First-principles data

Formula & Symmetry & System & Theory & Remark & ΔE relative to the R3m ordered structure (50% unlike pairs) [meV per atom] \\
\hline
SrCa3Pt2Pd & #166 & R-3m-ordered, unlike-pair fraction 25% & HSE06 hybrid DFT & doubtful: it includes the strain energy of another functional's geometry & 13.78 \\